{"compound": "Al₂B₂As₃P", "space_group": "#6", "method": "LDA", "remark": "doubtful: it includes the strain energy of another functional's geometry", "enthalpy of mixing ΔH_mix from the Pmn21 end members AlBP₂ and AlBAs₂ [meV atom⁻¹]": 24.66}